1. orthorhombic Sn₄Cu (Ccce): r2SCAN ΔEf 0.1 eV atom⁻¹